We ran r²SCAN on Th3CoSi2 [Pnma] and found that its max. atomic moment is 0.76 Bohr magnetons, its μ0M is 0.09 T, its spin polarization ratio at the Fermi energy (absolute value) is 21 % and its energy of the lowest non-ferromagnetic order relative to the ferromagnetic state is 18 meV per magnetic atom.

When trigonal barium tetrathiophosphate (Ba3P2S8) [P-3m1] is calculated with r²SCAN, the cell volume per atom is 26 A^3/atom.

When trigonal Sr2OF2 [P-3m1] is calculated with r²SCAN, the ρ is 4.60 g/cm³ and the crystal binding energy relative to isolated atoms is 5.32 eV atom⁻¹.

We ran r²SCAN on a (001)-oriented surface of monoclinic Tb3CoNi [C2/m] and found that its E_surf is 0.7 J m⁻².

When triclinic Sr3Al3N5 [P-1] is calculated with G0W0@HSE06, the smallest direct quasiparticle gap from G0W0 on top of HSE06 is 4.24 eV and the difference between the lowest direct and fundamental band gaps (E_dir − Eg) from G₀W₀ on top of HSE06 is 0.19 eV.

We ran r²SCAN+U on Magnéli phase V7O13 and found that its max. atomic moment is 1.35 Bohr magnetons, its μ0M is 0.52 T, its spin polarization ratio at the Fermi energy (absolute value) is 100 % and its energy of the lowest non-ferromagnetic order relative to the ferromagnetic state is 5 meV per magnetic atom.

Experiment gives Nd2S3 (phase not stated) a band gap of 2.7 eV. We ran HSE06, without spin-orbit coupling on Nd2S3 [Pnma] (remark: 4f levels left out) and found that its calculated band-gap energy (Eg) in the PV cell is 1.39 eV.

As measured, AlAs (F-43m) has a shear modulus of 44 GPa and a Young's modulus of 116 GPa. When aluminium arsenide (AlAs) is calculated with r²SCAN, the modulus of elasticity in shear is 45 GPa and the modulus of elasticity is 113 GPa.